Q: What does r2SCAN give for Mg1 Zr3 in #63?
A: The r2SCAN resistivity of a square wire of width 8 nm at 300 K, including any spin-orbit correction is 106.9 micro-ohm cm, the electron Drude lifetime τ$_D$ at T = 300 K from r2SCAN, with spin–orbit correction if any is 3.2 fs, the Ziman resistivity ρ$_e$-ph at T = 77 K (r²SCAN plus SOC correction, if any) is 33.45 micro-ohm cm, the plasma frequency ω$_p$ (r²SCAN, with any spin-orbit correction) is 3.12 eV, the temperature coefficient of the phonon-limited resistivity at 300 K is 0.343 % per K and the maximum-to-minimum directional resistivity ratio from r2SCAN with any spin-orbit coupling correction is 3.39.